Relaxed structures from a DFT study of Cu substituting for Mo at the coincidence interface of tetragonal MoSi2(110) with β-Si3N4(0001)

They can include metastable forms and reference structures, such as a clean host or a free molecule. Learned potentials proposed many of the starting structures, and made any amorphous part.

A periodic cell (CuMo17N32Si60), relaxed in r2SCAN with the first 23 atoms held:
110
Lattice="6.7653 3.9183 0 -6.7868 3.9183 0 -1.0811 -1.0037 25.6823" pbc="T T T"
Si 0.941 5.972 0.062
Si -1.413 4.756 0.24
Mo -3.772 3.502 0.374
Si 0.759 0.897 0.512
Mo 5.305 3.437 0.501
Si 3.086 4.744 0.546
Mo 0.748 3.453 0.586
N -0.237 2.461 22.421
N 4.633 2.502 22.407
N -4.623 2.764 22.398
Si 1.504 2.248 22.485
Si 3.913 4.116 22.478
Si 1.093 5.274 22.542
N 2.167 3.876 22.606
N -2.298 1.153 23.783
N 2.047 1.276 23.806
Si -4.085 3.576 23.821
Si -1.153 2.476 23.9
N -2.33 3.887 23.904
Si -1.728 5.633 23.895
N 0.05 5.395 23.954
Si -2.576 1.001 25.525
Si 1.743 1.267 25.553
Si -0.346 0.142 2.645
Si -4.844 2.775 2.644
Si -2.607 4.068 2.559
Mo 1.931 1.447 2.722
Mo -2.592 1.471 2.728
Si 4.19 2.745 2.654
Si -0.344 2.755 2.702
Si 1.93 4.063 2.695
Mo -0.337 5.374 2.701
Si 0.846 0.778 4.904
Si -1.433 2.079 4.944
Si 3.086 2.077 4.925
Mo -3.686 3.391 4.939
Mo 5.342 3.386 4.941
Si -1.426 4.697 4.89
Si 3.094 4.699 4.914
Si 0.81 5.992 4.907
Mo 0.826 3.385 4.956
Si -0.272 0.09 7.196
Mo -2.518 1.394 7.184
Mo 1.993 1.413 7.181
Si -4.774 2.716 7.165
Si -0.258 2.715 7.193
Si 4.25 2.714 7.169
Si -2.545 4.008 7.195
Si 1.974 4.012 7.22
Mo -0.274 5.325 7.168
Si 0.9 0.741 9.421
Si -1.361 2.031 9.446
Mo -3.607 3.348 9.41
Mo 5.415 3.307 9.419
Mo 0.883 3.375 9.439
Si -1.354 4.639 9.404
Si 0.882 5.942 9.401
Si 3.145 2.035 9.462
Si 3.136 4.649 9.459
Si -0.166 -0.045 11.531
Mo -2.535 1.33 11.566
Mo 1.985 1.325 11.576
Si -2.402 3.96 11.593
Cu -0.25 5.295 11.601
Si 2.122 3.871 11.815
Si 4.293 2.517 12.116
Si -0.388 2.244 12.266
Si -4.342 2.919 12.331
N 2.038 3.961 13.761
Si 1.502 2.223 13.884
N 4.492 2.67 13.887
Si 3.875 4.336 13.86
Si 0.849 5.316 13.862
N -0.236 2.522 13.966
N -4.855 2.75 13.989
N -2.469 3.937 15.121
Si -1.815 5.58 15.224
N 1.922 1.408 15.349
Si -1.366 2.561 15.273
Si -4.216 3.696 15.274
N -0.069 5.329 15.32
N -2.413 1.147 15.352
Si 1.379 2.302 16.735
N -0.381 2.499 16.725
N 4.566 2.504 16.712
N -4.719 2.869 16.726
N 2.083 3.93 16.66
Si 3.85 4.128 16.73
Si 1.015 5.347 16.716
Si -4.187 3.723 18.144
N -2.423 3.912 18.12
Si -1.706 5.535 18.135
N -2.389 1.035 18.171
N 1.874 1.424 18.16
Si -1.366 2.484 18.159
N 0.059 5.351 18.173
Si 1.413 2.278 19.604
N -0.351 2.458 19.583
N 4.63 2.471 19.586
N -4.672 2.857 19.575
N 2.129 3.898 19.615
Si 3.894 4.087 19.604
Si 1.073 5.325 19.611
N -2.35 1.027 21.022
N 1.938 1.395 21.017
Si -1.311 2.46 21.037
Si -4.133 3.691 21.003
Si -1.655 5.513 21.017
N -2.37 3.888 21.061
N 0.103 5.318 21.067

A periodic cell (CuMo17N32Si60), relaxed in r2SCAN with the first 23 atoms held:
110
Lattice="6.7653 3.9183 0 -6.7868 3.9183 0 -1.0811 -1.0037 25.6823" pbc="T T T"
Si 0.941 5.972 0.062
Si -1.413 4.756 0.24
Mo -3.772 3.502 0.374
Si 0.759 0.897 0.512
Mo 5.305 3.437 0.501
Si 3.086 4.744 0.546
Mo 0.748 3.453 0.586
N -0.237 2.461 22.421
N 4.633 2.502 22.407
N -4.623 2.764 22.398
Si 1.504 2.248 22.485
Si 3.913 4.116 22.478
Si 1.093 5.274 22.542
N 2.167 3.876 22.606
N -2.298 1.153 23.783
N 2.047 1.276 23.806
Si -4.085 3.576 23.821
Si -1.153 2.476 23.9
N -2.33 3.887 23.904
Si -1.728 5.633 23.895
N 0.05 5.395 23.954
Si -2.576 1.001 25.525
Si 1.743 1.267 25.553
Si -0.354 0.146 2.642
Si 4.18 2.749 2.647
Si -4.855 2.778 2.638
Si -2.614 4.072 2.557
Mo -2.601 1.475 2.724
Mo 1.922 1.451 2.717
Si -0.353 2.76 2.696
Si 1.921 4.068 2.691
Mo -0.346 5.378 2.697
Si 0.83 0.783 4.894
Si -1.449 2.088 4.936
Si 3.072 2.083 4.915
Mo -3.702 3.398 4.928
Mo 5.326 3.394 4.934
Si -1.443 4.705 4.886
Si 3.076 4.706 4.904
Si 0.792 6 4.9
Mo 0.81 3.392 4.951
Si -4.808 2.719 7.143
Si 4.227 2.721 7.149
Si -0.294 0.101 7.187
Mo -2.551 1.411 7.169
Mo 1.978 1.408 7.166
Si -0.27 2.732 7.18
Si -2.559 4.019 7.187
Si 1.948 4.018 7.211
Mo -0.298 5.339 7.164
Si 0.89 0.742 9.411
Si -1.399 2.035 9.374
Si 3.128 2.061 9.434
Mo -3.645 3.33 9.393
Mo 0.857 3.353 9.429
Mo 5.371 3.371 9.375
Si -1.393 4.679 9.433
Si 3.117 4.653 9.45
Si 0.864 5.963 9.446
Si -0.313 0.099 11.51
Si -2.499 3.86 11.536
Cu -2.496 1.277 11.6
Mo 1.993 1.403 11.555
Mo -0.213 5.318 11.588
Si 1.953 3.928 11.86
Si -0.369 2.649 12.171
Si -5.056 3.007 12.279
Si -2.479 6.08 12.315
N 2.04 3.929 13.829
Si 1.48 2.167 13.878
N -0.259 2.439 13.929
Si 3.795 4.282 13.89
Si 0.825 5.271 13.903
N -4.793 2.702 13.963
N 4.435 2.667 13.984
N -2.437 3.933 15.123
N -2.427 1.147 15.325
N 1.917 1.367 15.347
Si -1.344 2.54 15.255
Si -4.181 3.67 15.261
Si -1.788 5.574 15.283
N -0.052 5.329 15.384
Si 1.391 2.276 16.733
N -0.371 2.474 16.715
N 4.578 2.504 16.747
N -4.681 2.847 16.724
N 2.093 3.909 16.677
Si 3.853 4.122 16.733
Si 1.037 5.336 16.748
Si -4.166 3.713 18.144
N -2.403 3.909 18.124
N -2.381 1.035 18.167
N 1.885 1.409 18.162
Si -1.352 2.478 18.154
N 0.076 5.348 18.198
Si -1.688 5.532 18.16
Si 1.423 2.271 19.604
N -0.341 2.451 19.581
N 4.639 2.471 19.598
N -4.655 2.851 19.579
N 2.139 3.892 19.621
Si 3.902 4.086 19.605
Si 1.088 5.321 19.627
N -2.346 1.027 21.021
N 1.943 1.392 21.018
Si -1.305 2.459 21.035
Si -4.125 3.69 21.006
Si -1.65 5.511 21.025
N -2.363 3.887 21.063
N 0.108 5.316 21.073

A periodic cell (CuMo17N32Si60), relaxed in r2SCAN with the first 23 atoms held:
110
Lattice="6.7653 3.9183 0 -6.7868 3.9183 0 -1.0811 -1.0037 25.6823" pbc="T T T"
Si 0.941 5.972 0.062
Si -1.413 4.756 0.24
Mo -3.772 3.502 0.374
Si 0.759 0.897 0.512
Mo 5.305 3.437 0.501
Si 3.086 4.744 0.546
Mo 0.748 3.453 0.586
N -0.237 2.461 22.421
N 4.633 2.502 22.407
N -4.623 2.764 22.398
Si 1.504 2.248 22.485
Si 3.913 4.116 22.478
Si 1.093 5.274 22.542
N 2.167 3.876 22.606
N -2.298 1.153 23.783
N 2.047 1.276 23.806
Si -4.085 3.576 23.821
Si -1.153 2.476 23.9
N -2.33 3.887 23.904
Si -1.728 5.633 23.895
N 0.05 5.395 23.954
Si -2.576 1.001 25.525
Si 1.743 1.267 25.553
Si -0.353 0.154 2.645
Si -4.851 2.787 2.645
Si -2.612 4.08 2.56
Mo -2.599 1.483 2.728
Mo 1.924 1.46 2.721
Si -0.352 2.769 2.702
Si 4.183 2.758 2.655
Si 1.922 4.076 2.695
Mo -0.343 5.386 2.702
Si 0.832 0.8 4.901
Si -1.446 2.102 4.946
Si 3.074 2.1 4.924
Mo -3.699 3.414 4.936
Mo 5.33 3.408 4.946
Si -1.438 4.719 4.893
Si 3.081 4.724 4.915
Si 0.798 6.013 4.907
Mo 0.814 3.407 4.957
Si -0.293 0.118 7.2
Mo -2.546 1.441 7.187
Mo 1.978 1.433 7.175
Si -4.796 2.738 7.161
Si -0.277 2.744 7.195
Si 4.244 2.747 7.17
Si -2.559 4.04 7.191
Si 1.961 4.041 7.218
Mo -0.284 5.346 7.174
Si 0.869 0.789 9.409
Si 3.114 2.084 9.399
Mo -3.667 3.407 9.434
Mo 0.887 3.365 9.433
Mo 5.401 3.373 9.4
Si -1.388 4.673 9.424
Si 0.867 5.994 9.441
Si -1.388 2.075 9.464
Si 3.134 4.679 9.473
Si -0.202 0.117 11.571
Mo -2.514 1.311 11.595
Cu 1.95 1.343 11.593
Si -2.593 4.145 11.574
Mo -0.246 5.319 11.561
Si 1.997 4.084 11.808
Si -4.702 2.709 12.107
Si 4.666 2.752 12.307
Si -0.731 2.897 12.309
Si 1.447 2.214 13.843
N 1.994 3.932 13.758
N -0.27 2.478 13.942
N -4.889 2.774 13.88
Si 3.771 4.339 13.919
Si 0.753 5.318 13.86
N 4.379 2.682 14.019
N -2.473 3.922 15.109
Si -4.227 3.663 15.207
N 1.89 1.379 15.287
Si -1.379 2.533 15.276
Si -1.836 5.567 15.277
N -2.465 1.16 15.383
N -0.087 5.333 15.365
Si 1.373 2.277 16.706
N -0.386 2.468 16.717
N -4.721 2.856 16.689
N 2.07 3.909 16.658
Si 1.007 5.336 16.726
N 4.544 2.489 16.756
Si 3.832 4.113 16.753
N 1.871 1.405 18.136
Si -4.185 3.706 18.118
N -2.419 3.896 18.116
N -2.396 1.024 18.182
Si -1.367 2.466 18.158
N 0.061 5.341 18.188
Si -1.705 5.521 18.159
Si 1.415 2.264 19.59
N -0.349 2.445 19.578
N 4.629 2.461 19.601
N -4.668 2.849 19.564
N 2.13 3.886 19.615
Si 3.893 4.076 19.613
Si 1.078 5.316 19.616
N -2.35 1.023 21.024
N 1.937 1.389 21.011
Si -1.307 2.455 21.035
Si -4.131 3.685 20.996
Si -1.653 5.506 21.026
N -2.367 3.881 21.06
N 0.106 5.313 21.071

A periodic cell (CuMo17N32Si60), relaxed in r2SCAN with the first 23 atoms held:
110
Lattice="6.7653 3.9183 0 -6.7868 3.9183 0 -1.0811 -1.0037 25.6823" pbc="T T T"
Si 0.941 5.972 0.062
Si -1.413 4.756 0.24
Mo -3.772 3.502 0.374
Si 0.759 0.897 0.512
Mo 5.305 3.437 0.501
Si 3.086 4.744 0.546
Mo 0.748 3.453 0.586
N -0.237 2.461 22.421
N 4.633 2.502 22.407
N -4.623 2.764 22.398
Si 1.504 2.248 22.485
Si 3.913 4.116 22.478
Si 1.093 5.274 22.542
N 2.167 3.876 22.606
N -2.298 1.153 23.783
N 2.047 1.276 23.806
Si -4.085 3.576 23.821
Si -1.153 2.476 23.9
N -2.33 3.887 23.904
Si -1.728 5.633 23.895
N 0.05 5.395 23.954
Si -2.576 1.001 25.525
Si 1.743 1.267 25.553
Si -2.613 4.079 2.545
Si -0.353 0.153 2.633
Si -4.853 2.787 2.622
Si 4.179 2.754 2.634
Mo -2.599 1.481 2.71
Mo 1.924 1.458 2.703
Si -0.354 2.763 2.679
Si 1.923 4.074 2.678
Mo -0.345 5.385 2.673
Si 0.829 0.796 4.872
Si -1.455 2.095 4.904
Si 3.071 2.097 4.892
Mo -3.703 3.414 4.907
Mo 0.808 3.404 4.921
Mo 5.33 3.4 4.914
Si -1.444 4.714 4.852
Si 3.082 4.723 4.88
Si 0.798 6.013 4.867
Mo -2.549 1.419 7.145
Mo 1.96 1.447 7.146
Si -4.808 2.738 7.12
Si -0.3 2.735 7.106
Si 4.225 2.731 7.136
Si -2.557 4.045 7.145
Si 1.961 4.045 7.13
Mo -0.293 5.343 7.117
Si -0.284 0.114 7.157
Cu 0.832 3.329 9.249
Mo -3.617 3.371 9.315
Mo 5.397 3.375 9.329
Si 0.888 0.711 9.398
Si -1.418 2.034 9.418
Si 3.156 2.039 9.435
Si -1.405 4.697 9.379
Si 3.158 4.686 9.421
Si 0.863 6.004 9.401
Mo 1.957 1.44 11.52
Mo -0.134 5.224 11.506
Si -0.259 -0.005 11.574
Mo -2.557 1.341 11.564
Si -2.495 3.955 11.566
Si 2.107 3.938 12.007
Si 4.466 2.489 12.202
Si -0.452 2.461 12.28
Si -4.586 2.957 12.289
Si 1.488 2.217 13.919
N 2.082 3.945 13.907
Si 3.878 4.307 13.92
Si 0.854 5.297 13.916
N -0.244 2.497 14.005
N 4.475 2.65 13.966
N -4.86 2.769 14
N -2.456 3.928 15.157
Si -1.358 2.552 15.314
Si -4.203 3.683 15.293
Si -1.798 5.565 15.278
N -2.401 1.143 15.39
N 1.923 1.389 15.368
N -0.056 5.316 15.381
N -4.701 2.853 16.747
N 2.094 3.918 16.714
Si 1.392 2.291 16.757
N -0.366 2.491 16.756
N 4.573 2.497 16.753
Si 3.857 4.119 16.764
Si 1.028 5.335 16.757
N -2.41 3.904 18.145
N -2.379 1.032 18.195
N 1.885 1.41 18.179
Si -1.355 2.478 18.181
Si -4.173 3.712 18.16
N 0.067 5.345 18.207
Si -1.696 5.528 18.164
Si 1.422 2.273 19.615
N -0.341 2.453 19.6
N 4.633 2.468 19.606
N -4.662 2.849 19.59
N 2.136 3.892 19.639
Si 3.898 4.083 19.62
Si 1.082 5.319 19.632
N -2.347 1.027 21.031
N 1.944 1.391 21.026
Si -1.308 2.459 21.043
Si -4.126 3.689 21.009
Si -1.652 5.508 21.027
N -2.365 3.885 21.073
N 0.104 5.315 21.079

A periodic cell (CuMo17N32Si60), relaxed in r2SCAN with the first 23 atoms held:
110
Lattice="6.7653 3.9183 0 -6.7868 3.9183 0 -1.0811 -1.0037 25.6823" pbc="T T T"
Si 0.941 5.972 0.062
Si -1.413 4.756 0.24
Mo -3.772 3.502 0.374
Si 0.759 0.897 0.512
Mo 5.305 3.437 0.501
Si 3.086 4.744 0.546
Mo 0.748 3.453 0.586
N -0.237 2.461 22.421
N 4.633 2.502 22.407
N -4.623 2.764 22.398
Si 1.504 2.248 22.485
Si 3.913 4.116 22.478
Si 1.093 5.274 22.542
N 2.167 3.876 22.606
N -2.298 1.153 23.783
N 2.047 1.276 23.806
Si -4.085 3.576 23.821
Si -1.153 2.476 23.9
N -2.33 3.887 23.904
Si -1.728 5.633 23.895
N 0.05 5.395 23.954
Si -2.576 1.001 25.525
Si 1.743 1.267 25.553
Si -0.373 0.169 2.647
Si -4.869 2.801 2.639
Si 4.164 2.774 2.649
Si -2.629 4.092 2.561
Mo -2.62 1.495 2.736
Mo 1.905 1.471 2.73
Si -0.369 2.782 2.696
Si 1.902 4.09 2.696
Mo -0.363 5.398 2.717
Si 0.799 0.822 4.897
Si -1.479 2.13 4.94
Si 3.045 2.125 4.92
Si -1.464 4.751 4.897
Si 3.047 4.751 4.907
Si 0.758 6.036 4.912
Mo -3.731 3.437 4.953
Mo 0.785 3.426 4.972
Mo 5.294 3.442 4.96
Si -4.857 2.776 7.144
Si -2.593 4.089 7.147
Si -0.332 0.155 7.194
Mo -2.594 1.487 7.214
Mo 1.934 1.467 7.184
Si -0.325 2.782 7.197
Si 4.19 2.781 7.173
Si 1.914 4.084 7.213
Mo -0.337 5.387 7.203
Si 0.775 0.839 9.407
Si 3.06 2.169 9.423
Cu -3.699 3.397 9.351
Mo 0.808 3.442 9.409
Mo 5.343 3.389 9.414
Si -1.403 2.069 9.472
Si -1.372 4.74 9.497
Si 3.07 4.677 9.456
Si 0.773 6.004 9.572
Mo 1.989 1.357 11.496
Si -0.269 0.146 11.612
Mo -2.604 1.401 11.554
Si -2.591 3.947 11.612
Mo -0.343 5.381 11.741
Si 4.178 2.571 11.927
Si 1.973 3.948 11.862
Si -0.44 2.654 12.218
Si -4.757 2.877 12.278
N 4.687 2.549 13.74
Si 1.525 2.139 13.85
N 2.165 3.86 13.822
Si 3.992 4.22 13.818
N -0.196 2.446 13.954
N -4.795 2.704 14.019
Si 0.976 5.211 13.956
N -2.399 3.868 15.115
Si -1.72 5.496 15.188
N -2.33 1.05 15.313
N 1.983 1.354 15.328
Si -1.302 2.484 15.264
Si -4.147 3.643 15.281
N 0.009 5.243 15.375
Si 1.435 2.252 16.722
N -0.328 2.436 16.721
N 4.622 2.445 16.667
N -4.652 2.82 16.739
N 2.14 3.88 16.678
Si 3.905 4.068 16.71
Si 1.079 5.299 16.757
N -2.347 0.992 18.15
Si -1.323 2.442 18.148
N -2.376 3.874 18.117
Si -1.665 5.498 18.122
N 1.919 1.389 18.16
Si -4.139 3.689 18.152
N 0.098 5.322 18.19
Si 1.441 2.256 19.599
N -0.324 2.43 19.581
N 4.652 2.447 19.568
N -4.641 2.836 19.584
N 2.153 3.879 19.619
Si 3.918 4.065 19.593
Si 1.1 5.306 19.628
N -2.338 1.014 21.013
N 1.952 1.386 21.021
Si -1.297 2.448 21.029
Si -4.117 3.683 21.008
Si -1.647 5.506 21.016
N -2.355 3.879 21.06
N 0.113 5.311 21.07

A periodic cell (CuMo17N32Si60), relaxed in r2SCAN with the first 23 atoms held:
110
Lattice="6.7653 3.9183 0 -6.7868 3.9183 0 -1.0811 -1.0037 25.6823" pbc="T T T"
Si 0.941 5.972 0.062
Si -1.413 4.756 0.24
Mo -3.772 3.502 0.374
Si 0.759 0.897 0.512
Mo 5.305 3.437 0.501
Si 3.086 4.744 0.546
Mo 0.748 3.453 0.586
N -0.237 2.461 22.421
N 4.633 2.502 22.407
N -4.623 2.764 22.398
Si 1.504 2.248 22.485
Si 3.913 4.116 22.478
Si 1.093 5.274 22.542
N 2.167 3.876 22.606
N -2.298 1.153 23.783
N 2.047 1.276 23.806
Si -4.085 3.576 23.821
Si -1.153 2.476 23.9
N -2.33 3.887 23.904
Si -1.728 5.633 23.895
N 0.05 5.395 23.954
Si -2.576 1.001 25.525
Si 1.743 1.267 25.553
Si -0.353 0.157 2.634
Si -4.852 2.788 2.627
Si 4.18 2.759 2.637
Si -2.612 4.082 2.55
Mo -2.598 1.485 2.712
Mo 1.925 1.461 2.71
Si -0.354 2.769 2.685
Si 1.922 4.079 2.683
Mo -0.343 5.388 2.684
Si 0.837 0.805 4.878
Si -1.444 2.106 4.914
Si 3.07 2.101 4.899
Mo -3.696 3.413 4.917
Mo 0.809 3.415 4.934
Mo 5.328 3.41 4.921
Si -1.442 4.723 4.865
Si 3.078 4.724 4.883
Si 0.797 6.02 4.88
Si -0.285 0.131 7.126
Mo -2.541 1.427 7.141
Si -4.806 2.737 7.135
Si 4.226 2.743 7.123
Mo 1.976 1.433 7.151
Si -0.288 2.751 7.161
Si -2.547 4.048 7.158
Si 1.96 4.051 7.168
Mo -0.301 5.376 7.151
Cu 5.391 3.332 9.311
Mo -3.641 3.401 9.318
Mo 0.87 3.364 9.33
Si 0.917 0.789 9.405
Si -1.405 2.086 9.425
Si 3.102 2.073 9.426
Si -1.375 4.628 9.42
Si 3.087 4.71 9.42
Si 0.905 5.947 9.446
Mo -2.537 1.296 11.533
Mo 1.982 1.404 11.534
Si -0.261 0.09 11.607
Si -2.568 3.883 11.592
Mo -0.231 5.352 11.555
Si 1.954 3.937 11.907
Si -0.387 2.658 12.168
Si 4.311 2.319 12.301
Si -4.778 2.908 12.26
N 2.022 3.916 13.843
Si 1.449 2.165 13.88
N -0.29 2.471 13.928
Si 3.825 4.252 13.912
Si 0.81 5.277 13.915
N 4.411 2.606 14.023
N -4.85 2.71 13.995
N -2.475 3.901 15.155
N 1.881 1.356 15.347
Si -1.376 2.522 15.27
Si -4.22 3.657 15.281
Si -1.819 5.531 15.31
N -2.426 1.113 15.363
N -0.078 5.298 15.392
Si 1.372 2.267 16.737
N -0.387 2.466 16.723
N -4.711 2.834 16.743
N 2.08 3.895 16.694
N 4.556 2.477 16.77
Si 3.842 4.099 16.754
Si 1.017 5.316 16.756
N -2.419 3.892 18.142
N -2.39 1.019 18.183
N 1.871 1.397 18.166
Si -1.365 2.464 18.161
Si -4.183 3.7 18.152
N 0.061 5.329 18.21
Si -1.703 5.514 18.175
Si 1.415 2.263 19.605
N -0.348 2.444 19.585
N 4.63 2.461 19.611
N -4.667 2.842 19.589
N 2.132 3.883 19.632
Si 3.894 4.075 19.615
Si 1.079 5.31 19.632
N -2.349 1.024 21.026
N 1.939 1.388 21.022
Si -1.309 2.455 21.036
Si -4.129 3.687 21.006
Si -1.653 5.504 21.03
N -2.367 3.882 21.072
N 0.103 5.31 21.081

A slab (CuMo17N32Si60), relaxed in r2SCAN with the first 23 atoms held:
110
Lattice="6.7653 3.9183 0 -6.7868 3.9183 0 0 0 36.77" pbc="T T F"
N -0.237 2.461 15.292
N -4.623 2.764 15.269
Si 3.913 4.116 15.349
N -2.154 6.42 15.278
Si 1.504 2.248 15.356
Si 1.093 5.274 15.412
N 2.167 3.876 15.477
N 2.047 1.276 16.677
Si -4.085 3.576 16.692
N 4.467 5.071 16.654
Si -1.153 2.476 16.771
N -2.33 3.887 16.775
N 0.05 5.395 16.824
Si -1.728 5.633 16.766
Si 1.743 1.267 18.424
Si 4.189 4.919 18.395
Si -0.14 4.968 18.615
Si -2.494 3.752 18.793
Mo 1.912 6.416 18.927
Mo -0.333 2.449 19.139
Si 2.005 3.74 19.099
Si 6.443 3.812 19.066
Mo -2.563 6.351 19.054
N 2.169 3.866 6.499
N -0.301 2.463 6.7
N -4.592 2.794 6.7
N -2.16 6.348 6.704
Si 1.282 2.416 6.936
Si 3.868 3.821 6.937
Si 1.354 5.357 6.943
Si -1.312 2.446 8.046
Si -4.104 3.681 8.045
Si -1.639 5.479 8.049
N 1.976 1.415 8.138
N -2.352 3.868 8.074
N 4.381 4.924 8.138
N 0.143 5.256 8.147
N 2.169 3.866 9.544
Si 1.424 2.24 9.604
N -0.336 2.396 9.564
N -4.633 2.861 9.564
Si 3.951 4.034 9.605
Si 1.13 5.324 9.615
N -2.081 6.352 9.566
N 1.94 1.386 11.025
Si -1.308 2.441 11.002
Si -4.111 3.686 10.998
N -2.352 3.87 11.018
N 4.431 4.91 11.023
N 0.135 5.306 11.041
Si -1.632 5.486 11.004
N -0.31 2.424 12.444
N -4.625 2.833 12.441
N -2.109 6.363 12.445
Si 1.453 2.251 12.467
N 2.172 3.87 12.489
Si 3.936 4.058 12.466
Si 1.123 5.301 12.491
N 1.958 1.383 13.893
Si -1.289 2.448 13.892
Si -4.109 3.679 13.872
N -2.347 3.876 13.938
N 4.435 4.931 13.885
N 0.124 5.307 13.933
Si -1.637 5.502 13.889
Si -3.728 3.094 21.12
Si 3.068 1.778 21.206
Si 5.295 3.09 21.206
Si 0.798 5.723 21.195
Mo 0.807 0.472 21.293
Si -1.467 1.788 21.25
Si 0.804 3.095 21.254
Mo -1.462 4.401 21.276
Mo 3.045 4.418 21.298
Si -2.578 3.758 23.445
Si 1.931 1.137 23.495
Mo -0.325 2.437 23.533
Mo 4.186 2.449 23.527
Si 1.943 3.759 23.471
Si 6.458 3.757 23.466
Si -0.345 5.05 23.468
Si 4.178 5.053 23.507
Mo 1.925 6.366 23.521
Si -3.73 3.09 25.736
Si 5.318 3.093 25.75
Si 0.814 5.722 25.737
Mo 0.811 0.488 25.787
Si -1.445 1.797 25.756
Si 3.073 1.795 25.752
Si 0.8 3.098 25.755
Mo -1.457 4.405 25.754
Mo 3.06 4.404 25.789
Si -2.593 3.747 27.946
Si -0.323 5.062 27.944
Mo -0.337 2.468 28.017
Mo -2.579 6.341 28.016
Si 1.916 1.138 28.053
Si 1.955 3.752 28.057
Si 6.461 3.772 28.055
Si 4.176 5.037 28.054
Mo 1.925 6.364 28.073
Cu -1.458 4.405 29.964
Mo 0.79 0.523 30.21
Mo 3.08 4.368 30.211
Si -1.431 1.788 30.299
Si 3.073 1.813 30.294
Si 0.797 3.078 30.296
Si 5.301 3.102 30.299
Si -3.74 3.081 30.356
Si 0.823 5.728 30.355

A slab (CuMo17N32Si60), relaxed in r2SCAN with the first 23 atoms held:
110
Lattice="6.7653 3.9183 0 -6.7868 3.9183 0 0 0 36.77" pbc="T T F"
N -0.237 2.461 15.292
N -4.623 2.764 15.269
Si 3.913 4.116 15.349
N -2.154 6.42 15.278
Si 1.504 2.248 15.356
Si 1.093 5.274 15.412
N 2.167 3.876 15.477
N 2.047 1.276 16.677
Si -4.085 3.576 16.692
N 4.467 5.071 16.654
Si -1.153 2.476 16.771
N -2.33 3.887 16.775
N 0.05 5.395 16.824
Si -1.728 5.633 16.766
Si 1.743 1.267 18.424
Si 4.189 4.919 18.395
Si -0.14 4.968 18.615
Si -2.494 3.752 18.793
Mo 1.912 6.416 18.927
Mo -0.333 2.449 19.139
Si 2.005 3.74 19.099
Si 6.443 3.812 19.066
Mo -2.563 6.351 19.054
Cu -0.814 5.769 5.5
N 2.133 3.853 6.484
N -0.331 2.428 6.686
N -4.571 2.737 6.722
Si 1.107 5.417 6.679
N -2.149 6.38 6.71
Si 1.26 2.422 6.93
Si 3.781 3.853 6.959
Si -1.324 2.439 8.047
Si -4.121 3.657 8.039
N 1.969 1.413 8.125
N -2.363 3.869 8.07
N 4.367 4.914 8.149
Si -1.632 5.463 8.115
N 0.119 5.278 8.168
N 2.158 3.858 9.546
Si 1.421 2.236 9.599
N -0.344 2.387 9.558
N -4.629 2.857 9.565
Si 3.924 4.04 9.621
Si 1.125 5.326 9.579
N -2.112 6.355 9.578
N 1.934 1.383 11.023
Si -1.311 2.442 11.001
Si -4.114 3.684 10.994
N -2.352 3.872 11.017
N 4.425 4.912 11.029
N 0.137 5.312 11.034
Si -1.627 5.486 11.013
N -0.311 2.424 12.443
N -4.623 2.833 12.441
N -2.11 6.365 12.449
Si 1.452 2.25 12.464
N 2.17 3.87 12.491
Si 3.933 4.058 12.471
Si 1.121 5.302 12.482
N 1.957 1.383 13.893
Si -1.289 2.448 13.891
Si -4.11 3.679 13.87
N -2.347 3.877 13.94
N 4.435 4.932 13.888
N 0.125 5.307 13.932
Si -1.635 5.502 13.89
Si -3.727 3.095 21.123
Si 3.068 1.777 21.207
Si 5.297 3.09 21.205
Si 0.8 5.724 21.201
Mo 0.809 0.472 21.289
Si -1.467 1.789 21.251
Si 0.805 3.096 21.253
Mo -1.461 4.401 21.274
Mo 3.047 4.419 21.295
Si 1.933 1.135 23.491
Mo -0.324 2.437 23.523
Mo 4.187 2.448 23.516
Si -2.577 3.757 23.454
Si 1.943 3.76 23.468
Si 6.459 3.755 23.463
Si -0.344 5.049 23.478
Si 4.178 5.054 23.504
Mo 1.926 6.365 23.525
Si -1.447 1.804 25.745
Si 3.079 1.788 25.74
Si 0.796 3.103 25.744
Si 5.322 3.085 25.738
Mo 0.809 0.491 25.775
Si -3.718 3.096 25.764
Mo -1.457 4.405 25.755
Mo 3.063 4.399 25.776
Si 0.803 5.714 25.765
Si 1.92 1.132 28.019
Mo -0.333 2.462 28.003
Si 1.952 3.758 28.023
Si 6.465 3.765 28.022
Si 4.173 5.043 28.021
Mo -2.582 6.346 28.002
Mo 1.926 6.363 28.05
Si -2.555 3.769 28.066
Si -0.359 5.039 28.058
Mo 0.783 0.538 30.184
Si -1.432 1.765 30.217
Si 3.053 1.821 30.212
Si 0.818 3.068 30.214
Si 5.304 3.123 30.216
Mo 3.089 4.351 30.185
Si -3.778 3.058 30.328
Si 0.866 5.751 30.328
